bare Au(111), ordered monolayer of the phosphonic acid C7H9O3P (R-PO(OH)2 → RPO3H* + ½ H2, R = benzyl); rev-vdW-DF2 (remark: this kind of calculation missed its lab check; without the herringbone reconstruction); grafting density σ with minimum energy per molecule (σ = 3.43, 3.92 or 4.58) 3.43 molecules/nm²
bare rutile GeO<sub>2</sub>(110), ordered monolayer of the amine C4H11N (R-NH2 → RNH2*, R = butyl); r2SCAN+rVV10 on rev-vdW-DF2 geometries (remark: this kind of calculation missed its lab check; sensitive to the slab's thickness; at one density or more, not every molecule is bonded to the surface); grafting density σ with minimum energy per molecule (σ = 2.8, 3.74 or 4.2) 2.80 molecules/nm²
4H-SiC (0001) bearing a single OH on each uppermost Si atom, ordered monolayer of the silanetriol C11H24O3Si (O-H* + R-Si(OH)3 → O-Si(OH)2R* + H2O, R = undec-10-enyl); r2SCAN+rVV10 on rev-vdW-DF2 geometries (remark: this kind of calculation missed its lab check; on the hexagonally stacked one of this polytype's two terraces; the silanes aren't cross-linked); grafting density σ with minimum energy per molecule (σ = 3.49, 4.07 or 4.88) 4.07 molecules/nm²
pristine (10-10) face of AlN, ordered monolayer of the phosphonic acid C12H11O3P (R-PO(OH)2 → RPO3H* + H*, R = biphenyl-4-yl, H* on a surface anion); BEEF-vdW on rev-vdW-DF2 geometries (remark: this kind of calculation missed its lab check; at one density or more, protons moved, so the layer isn't quite the equation's product; at one density or more, the molecules pull a cation off the surface, and may etch it); grafting density σ with minimum energy per molecule (σ = 2.59, 3.24 or 4.32) 3.24 molecules/nm²
clean tantalum (110) surface, ordered monolayer of the sulfonic acid C12H26O3S (R-SO3H → RSO3* + ½ H2, R = dodecyl); optB88-vdW on rev-vdW-DF2 geometries (remark: this kind of calculation missed its lab check); grafting density σ with minimum energy per molecule (σ = 3.72, 4.35 or 5.21) 3.72 molecules/nm²
bare CoSi2(111), ending in a Si-Co-Si trilayer, ordered monolayer of the thiol C8H18S (R-SH → RS* + ½ H2, R = octyl); rev-vdW-DF2 (remark: this kind of calculation missed its lab check); grafting density σ with minimum energy per molecule (σ = 3.28, 4.1 or 5.47) 3.28 molecules/nm²
pristine (110) face of NiAl, ordered monolayer of the carboxylic acid C13H23F3O2 (R-COOH → RCOO* + ½ H2, R = 12,12,12-trifluorododecyl); rev-vdW-DF2 (remark: this kind of calculation missed its lab check); grafting density σ with minimum energy per molecule (σ = 2.89, 3.46 or 4.33) 4.33 molecules/nm²
pristine (10-10) face of GaN, ordered monolayer of the phosphonic acid C11H25O3P (R-PO(OH)2 → RPO3H* + H*, R = undecyl, H* on a surface anion); BEEF-vdW on rev-vdW-DF2 geometries (remark: this kind of calculation missed its lab check; at one density or more, protons moved, so the layer isn't quite the equation's product); grafting density σ with minimum energy per molecule (σ = 2.43, 3.04 or 4.06) 3.04 molecules/nm²